Computed values

crystal & symmetry & case & theory & result \\
\hline
BP & F-43m & N on P's site at the B core of the 30° Shockley partial, Burgers vector 1/6⟨112⟩, line along ⟨110⟩, glide plane (111), core structure: glide set, with its core atoms paired along the line, one defect per 12.8 Å of line & r²SCAN & d$_{NN}$(N), bulk, q = 0 1.70 Å; Löwdin atomic charge on N in the bulk (q = 0) -0.29 e; relaxation volume in the bulk, charge state 0 -12.7 Å^3 \\
cubic zinc sulphide & F$\bar{4}$3m & N substituting for S at the Zn core of a 30° Shockley partial, Burgers vector 1/6⟨112⟩, line along ⟨110⟩, glide plane (111), core structure: glide set, unreconstructed, one defect per 15.2 Å of line & r²SCAN & d$_{NN}$(N), bulk, q = -1 1.95 Å; Löwdin atomic charge on N in the bulk (q = -1) -1.64 e \\